First-principles data

When the (100) TiFeCo$_4$Si$_2$ surface in P4/mmm, tetragonal (slab: large) is calculated with RPBE, the adsorption energy of Cl by RPBE is -1.69 eV.
When the (001) Ti$_3$Cu$_4$Al$_2$ surface in Cmcm, orthorhombic (slab: large) is calculated with RPBE, the adsorption energy of Cl by RPBE is -1.772 eV.
When the (110) surface of Mg4PdGa in I422 is calculated with RPBE, the adsorption energy of Cl by RPBE is -1.826 eV.
When the (001) Ti$_3$Tc$_2$Tl surface in P4/mmm, tetragonal is calculated with RPBE, the adsorption energy of Cl by RPBE is -2.16 eV, the adsorption energy of OH by RPBE is -1.55 eV and the adsorption energy of Cl less that of OH by RPBE is -0.601 eV.
We ran RPBE on the (001) Ruddlesden-Popper Sr$_2$MoO$_4$ surface and found that its adsorption energy of Cl by RPBE is -2.19 eV.
When AcAu4Zn6 in P-6m2 is calculated with RPBE (remark: −2.58 eV on another face), the adsorption energy of Cl by RPBE is -1.67 eV.
When Hf$_2$Si in I4/mcm, tetragonal is calculated with RPBE (remark: −2.61 eV and −2.16 eV on other faces), the adsorption energy of Cl by RPBE is -2.27 eV.
We ran RPBE on the (001) surface of CaRuO4 in I41/a (slab: large) (remark: relaxed again to a volume 10% larger than its try's) and found that its adsorption energy of Cl by RPBE is 0.39 eV.
We ran RPBE on a (100)-oriented surface of kusachiite (Bi$_2$CuO$_4$) (remark: relaxed again to a volume 9% larger than its try's) and found that its adsorption energy of Cl by RPBE is -0.54 eV.
We ran RPBE on the (20$\bar{1}$) Zr$_2$TiTe$_4$ surface in C2/m, monoclinic and found that its adsorption energy of Cl by RPBE is -1.29 eV.
When the (0001) surface of Zr6Ti4Al3Sb3 in P-62m is calculated with RPBE, the adsorption energy of Cl by RPBE is -2.588 eV.